Computed values

Crystal, Symmetry, Case, Functional, Remark, Defect formation enthalpy ΔHf [eV]
tetragonal Ba9Ca2Sr, P4/mmm, "neutral interstitial O atom, 24-atom supercell, referenced to the pure elements", r²SCAN, doubtful: two programs disagree under PBEsol, -5.43
monoclinic CrF5K2O, C2/c, "neutral interstitial He atom, 36-atom supercell, referenced to the pure elements", r²SCAN+rVV10, doubtful: it includes the strain energy of another functional's geometry, 0.30
hexagonal InTi5, P-62m, "neutral In-site vacancy, supercell of 36 atoms, under indium-rich conditions", PET-OMAD-S (machine-learned potential), -, 2.93
tetragonal CuTi3Zn2, P4/mmm, "neutral Ti-site vacancy (next to 4 Cu, 4 Ti and 4 Zn), 24-atom supercell, referenced to the pure elements", GGA-PBEsol, -, 2.26